- Pd2NiAu (No. 166), (11-20) surface, 5.5 Å thick film: GGA-PBEsol near-Fermi-level density of states (DOS, window half-width ≈ 0.2 eV) 1.430 states/eV per atom, spin polarization near EF -70.67 %, maximum spin magnetic moment on a single atom 1.002 μ_B
- In3Ga2Sn2 (No. 12), (100) surface, 10.2 Å thick film: MS0 near-Fermi-level density of states (DOS, window half-width ≈ 0.2 eV) 0.484 states/eV per atom
- AuIn2Sn2Sb (No. 166): TM near-Fermi-level density of states (DOS, window half-width ≈ 0.2 eV) 0.411 states/eV per atom
- BaNi2Ga2 (No. 139), (100) surface, 6.2 Å thick film: r2SCAN+rVV10 near-Fermi-level density of states (DOS, window half-width ≈ 0.2 eV) 0.715 states/eV per atom
- Ca2LaGa6 (No. 191), (10-10) surface, 19.1 Å thick film: WC near-Fermi-level density of states (DOS, window half-width ≈ 0.2 eV) 0.705 states/eV per atom
- MgYScAl (No. 216), (110) surface, 10.0 Å thick film: LDA near-Fermi-level density of states (DOS, window half-width ≈ 0.2 eV) 1.015 states/eV per atom
- PdCrO4 (No. 109), (100) surface, 9.5 Å thick film: r²SCAN near-Fermi-level density of states (DOS, window half-width ≈ 0.2 eV) 0.261 states/eV per atom, spin polarization near EF 92.67 %, maximum spin magnetic moment on a single atom 1.863 μ_B
- VNiGe (No. 11), (010) surface, 12.1 Å thick film: r2SCAN+rVV10 near-Fermi-level density of states (DOS, window half-width ≈ 0.2 eV) 0.736 states/eV per atom